Computed values

m-HfO2, complex of a lanthanum-on-hafnium substitution and interstitial hydrogen, charge -1, spin 1/2, about C1 symmetry, nucleus: Hf with 7 O at 2.07 to 2.27 Å, 3.15 Å from the atom with the most spin by HSE06 (remark: hardly checked against measurements for such a metal; this charge is never the stable one; the orbital term is left out, and may be large; the isotropic part lacks core polarization) => ¹⁷⁷Hf principal hyperfine coupling constant (smallest in magnitude) -6.67 MHz, hafnium-177 hyperfine interaction tensor eigenvalue with the middle absolute value -24.5 MHz, ¹⁷⁷Hf principal hyperfine coupling constant (largest in magnitude) -28.4 MHz